formula; method; remark; result
gas-phase reaction [Bi(OMe)3]2 → 2 Bi(OMe)3; PBE0-D3(BJ); not checked against measurements; "reaction enthalpy for dissociation at 298 K 79.4 kJ/mol; ΔS(298 K, 1 bar) for the reaction 185 J/(mol K)"
the gas-phase reaction [GaMe2(OMe)]2 → 2 GaMe2(OMe); PBE0-D3(BJ); not checked against measurements; "reaction enthalpy for dissociation at 298 K 178.6 kJ/mol; ΔS(298 K, 1 bar) for the reaction 204 J/(mol K)"
gas-phase reaction [Bi(OiPr)3]2 → 2 Bi(OiPr)3; PBE0-D3(BJ); not checked against measurements; "reaction enthalpy for dissociation at 298 K 82.4 kJ/mol; ΔS(298 K, 1 bar) for the reaction 205 J/(mol K)"
the gas-phase reaction [AlFCl2]2 → 2 AlFCl2; ωB97M(2)//PBE0-D3(BJ); -; reaction enthalpy for dissociation at 298 K 185.7 kJ/mol
gas-phase reaction [La(tBu)3]2 → 2 La(tBu)3; ωB97M(2)//PBE0-D3(BJ); not checked against measurements; reaction enthalpy for dissociation at 298 K 195.7 kJ/mol
gas-phase reaction Hf2F8 → 2 HfF4; r2SCAN+rVV10//PBE0-D3(BJ); not checked against measurements; reaction enthalpy for dissociation at 298 K 102.8 kJ/mol
gas-phase reaction [InH2Cl]2 → 2 InH2Cl; PBE0-D3(BJ); not checked against measurements; "reaction enthalpy for dissociation at 298 K 128.6 kJ/mol; ΔS(298 K, 1 bar) for the reaction 164 J/(mol K)"
gas-phase reaction [Pb(NEt2)2]2 → 2 Pb(NEt2)2; ωB97M(2)//PBE0-D3(BJ); not checked against measurements; reaction enthalpy for dissociation at 298 K 148.3 kJ/mol
the gas-phase reaction [WI5]2 → 2 WI5; ωB97M-V//PBE0-D3(BJ); "not checked against measurements; a ground state's spin is unsure"; "reaction enthalpy for dissociation at 298 K 50.3 kJ/mol; ΔG_r at 298 K and 1 bar -17 kJ/mol; ΔG_r at 500 K and 1 bar -68 kJ/mol; ΔG_r at 700 K and 1 bar -118 kJ/mol"
gas-phase reaction Nb2Cl10 → 2 NbCl5; rev-vdW-DF2//PBE0-D3(BJ); not checked against measurements; reaction enthalpy for dissociation at 298 K 40.6 kJ/mol
gas-phase reaction [Hf(OMe)4]2 → 2 Hf(OMe)4; ωB97M(2)//PBE0-D3(BJ); not checked against measurements; reaction enthalpy for dissociation at 298 K 154.3 kJ/mol
gas-phase reaction [Bi(OEt)3]2 → 2 Bi(OEt)3; ωB97M-V//PBE0-D3(BJ); not checked against measurements; "reaction enthalpy for dissociation at 298 K 92.1 kJ/mol; ΔG_r at 298 K and 1 bar 26 kJ/mol; ΔG_r at 500 K and 1 bar -21 kJ/mol; ΔG_r at 700 K and 1 bar -67 kJ/mol"
the gas-phase reaction [PbH2]2 → 2 PbH2; ωB97M-V//PBE0-D3(BJ); not checked against measurements; "reaction enthalpy for dissociation at 298 K 128.3 kJ/mol; ΔG_r at 298 K and 1 bar 84 kJ/mol; ΔG_r at 500 K and 1 bar 54 kJ/mol; ΔG_r at 700 K and 1 bar 24 kJ/mol"
gas-phase reaction Al2(CH3CH(CH2)CH3)6 → 2 Al(CH3CH(CH2)CH3)3; PBE0-D3(BJ); not checked against measurements; "reaction enthalpy for dissociation at 298 K 82.1 kJ/mol; reaction entropy change, ΔS_r, at 298 K and 1 bar 226 J/(mol K)"
gas-phase reaction [InH2Me]2 → 2 InH2Me; PBE0-D3(BJ); not checked against measurements; "reaction enthalpy for dissociation at 298 K 100.0 kJ/mol; ΔS(298 K, 1 bar) for the reaction 171 J/(mol K)"
the gas-phase reaction Mo2O2Cl6 → 2 MoOCl3; r2SCAN-D4//PBE0-D3(BJ); "not checked against measurements; a ground state's spin is unsure"; reaction enthalpy for dissociation at 298 K 101.0 kJ/mol